DFT results

[SevenNet-l3i5 (machine-learned potential)] orthorhombic PdSiTe (Pca21, No. 29), +2% biaxial strain parallel to (100): average volume per atom = 20.7 A^3/atom
[HSE06] orthorhombic Ga2Al2AsSb3 (Fmm2, No. 42), Amm2 configuration: average volume per atom = 27.4 A^3/atom